Computed values

Within SevenNet-0 (machine-learned potential), La2YAl3O9 (#65) is found to have a formation energy of -3.30 eV/atom.